DFT results

a free-standing (010) film of 6 cation layers cut from antipolar orthorhombic (Pbca) Hf0.5Zr0.5O2, indexed on a 10.0 × 5.2 × 5.1 Å cell, Hf and Zr in alternate planes, at -3% biaxial strain, bare by r2SCAN+rVV10 (remark: not checked against measurements) -> mid-film cation–anion polar displacement (in-plane magnitude) 0.061 Å
pristine (111) facet of Al, ordered monolayer of the thiol C10H5F17S (R-SH → RS* + ½ H2, R = 1H,1H,2H,2H-perfluorodecyl), areal density 3.63 nm⁻², 1-molecule supercell by rev-vdW-DF2 (remark: this kind of calculation missed its lab check; such tilts were far too large) -> chain tilt angle from the surface normal 30 deg
diamond-cubic germanium, sulfur on a lattice site neighboring oxygen in an interstitial position, lowest-energy configuration for each charge state by DD-r2SCAN -> relaxation volume of the defect with charge 0 15.8 Å^3, lower bound over defect orientations of the formation energy change per unit tensile biaxial strain in the (001) plane, defect charge 0 -103 meV/%, (dE_f/dε_∥)_max over orientations, (001) biaxial strain, tension positive, q = 0 -86 meV/%, strain derivative of the defect formation energy for uniaxial stress along [110] (tensile strain positive), charge state 0, minimum over defect orientations -142 meV/%, strain derivative of the defect formation energy for uniaxial stress along [110] (tensile strain positive), charge state 0, maximum over defect orientations 41 meV/%
O vacancy near the interface of HfO$_{2}$/SiO$_{2}$ on the (110) surface of Si, in SiO$_{2}$ (amorphous), 1.9 Å away from its boundary with the upper (110) side of the Si slab, interface no. 1, site with 2-fold silicon coordination by TASK (remark: one site in one model; a nearby site is lower; a lower state of another sort isn't counted; the defect moves or rebonds away from this site; not converged with the cell's size; the same calculation in HSE06 missed its lab check) -> effective correlation energy U (negative for negative-U behavior), charge state +1 -1.35 eV
beta-gallia (C2/m, no. 12), oxygen-site phosphorus, 4-fold Ga-coordinated O site, mean distance 2.01 Å, total magnetic moment 1 μB for q = +4 and 0 μB for q = +3 by HISS (remark: it has rearranged away from the named sites; one charge is never the lowest (negative U); the same atoms are lower as another defect; an unsure charge correction; the host also self-traps holes; such values missed their lab check) -> vertical photoluminescence energy for hole capture at charge +3 0.71 eV, vertical optical ionization energy, hole to the valence band, initial charge state +4 4.18 eV
theta-aluminium oxide, aluminum-site gallium neighboring hydrogen in an interstitial position, charge 0, spin 1/2, on the Al site with 4 O at a mean 1.77 Å, about C1 symmetry, nucleus: O with 1 H at 1.49 Å and 3 Al at 1.79 to 1.93 Å, 1.49 Å from the atom with the most spin by DD-PBE0 on HSE06 geometries (remark: this charge is never the stable one) -> isotropic part of the ¹⁷O hyperfine tensor -151 MHz, A$_{dip}$(¹⁷O) (A∥ = A$_{iso}$ + 2A_dip) -32.3 MHz, eQV_zz/h at the ¹⁷O nucleus 0.58 MHz, spin-up minus spin-down electron count in the atom's Voronoi cell 0.195 electrons
α-cristobalite SiO2(101) with 4.9 single silanols per nm², C atom (in C2H6O2Sb; bonded to 2 H, O and C) of the adsorbed product of the step O-Sb(OEt)2* + H2O → O-Sb(OH)(OEt)* + EtOH (earlier: Sb(OEt)3 binds at O-H and loses OEt as EtOH), coverage 0.61 per nm² by HSE06 ΔSCF on r2SCAN+rVV10 geometries (remark: its lab check passed, but had no case like this; the product may have lower forms; less sure, as electrons probably drifted into a level that the hole pulls down) -> C 1s binding energy (referenced to the vacuum level of the adsorbate-free surface, calibrated to one measured line) 292.35 eV
pristine monoclinic HfO$_{2}$(-111), one impact of a neutral 50 eV Ar atom, incidence at 30° to the normal, projectile path 0.55 Å from Hf 1.2 Å under the surface top and 1.68 Å from O 0.6 Å under the surface top, 0 K slab by r2SCAN molecular dynamics (remark: one trajectory, not a mean) -> maximum depth d$_{max}$ of Ar below the topmost host atom (negative above it) -0.03 Å, shortest distance reached between the projectile and any hafnium atom 1.41 Å, shortest distance reached between the projectile and any oxygen atom 1.86 Å, max. recoil KE of any O slab atom 2.23 eV, max. recoil KE of any Hf slab atom 19.18 eV